First-principles data

gaseous La(C9H15O2)3(bipy) (C9H15O2 has SMILES CC(C)C(=O)C=C([O-])C(C)C), from the crystal with space group P-1, 4 formula units per primitive cell, hypothetical packing copied from the Er analogue; rev-vdW-DF2; μ: 6.29 D; mean distance between bonded lanthanum and oxygen atoms: 2.452 Å; mean distance between bonded lanthanum and nitrogen atoms: 2.740 Å
gaseous FeC16H34N4, the monomer of Fe2(iPr-amd)4, from the crystal with space group C2/c, 2 formula units per primitive cell; rev-vdW-DF2; μ: 0.11 D
gaseous Hf(CH3O)3(OH); ωB97X-D3(BJ); μ: 0.03 D
gaseous Si(CH2CH3)2(CH3)2; ωB97X-D3(BJ); μ: 0.06 D
gaseous SiHClF2; ωB97X-D3(BJ); μ: 1.21 D
gaseous IrH(hfac)(CH3)(CO), hfac: hexafluoroacetylacetonate; ωB97X-D3(BJ); μ: 0.55 D
an isolated pair of neutral Os and Ir atoms, lowest electronic state found, positive if the Ir end is positive; scalar-relativistic r2SCAN; dipole moment μ at an interatomic distance of 1 Å: -0.69 D; dipole moment μ at an interatomic distance of 1.1 Å: -0.44 D; dipole moment μ at an interatomic distance of 1.2 Å: -0.40 D; dipole moment μ at an interatomic distance of 1.3 Å: -0.09 D; dipole moment μ at an interatomic distance of 1.4 Å: 0.04 D; dipole moment μ at an interatomic distance of 1.5 Å: 0.10 D
gaseous Ti(NMe2)3(SMe), name: tris(dimethylamido)(methanethiolato)titanium; ωB97M-V without VV10//ωB97X-D3(BJ); dipole moment μ: 2.54 D